First-principles data

Crystal  System  Functional  Remark  Initial-state contribution to the In 1s binding energy shift from the average over In atoms in the defect-free film [eV]  In 1s binding energy shift in the initial-state approximation, relative to the same atom without the defect [eV]
low-density a-InGaZnO4 (ρ = 5.53 g/cm³)  In atom (with a share of the trapped electrons; neighbours O at 2.11, 2.12 and 2.13 Å; nearest metal In at 2.68 Å; 2.64 Å from the defect) at an O vacancy holding one H (charge -1; as H on metal; the missing O was bonded to 1 In, 1 Ga and 1 Zn; nearest metals Ga at 1.8 Å, Zn at 1.9 Å, In at 2.6 Å, Ga at 2.8 Å and Ga at 3.4 Å)  r²SCAN  not checked against measurements; a learned potential made the glass; metals trap two of the electrons, and in HSE06 such forms are almost never as stable as charge +1; without the cell's charged background, about 0.2 eV higher per unit of positive charge; with the core hole its sign may differ  0.57  0.34
In-Ga-Zn oxide (amorphous, 2:1:1 metal atomic ratio)  In atom (bonded to 6 O; 3.92 Å from the defect) at an O vacancy holding one H (charge +1; as H on metal; the missing O was bonded to 2 In and 2 Zn; nearest metals Zn at 2.0 Å, In at 2.2 Å, In at 2.2 Å, Zn at 2.5 Å and Zn at 3.5 Å)  r²SCAN  not checked against measurements; a learned potential made the glass; without the cell's charged background, about 0.2 eV higher per unit of positive charge; with the core hole its sign may differ  0.20  0.07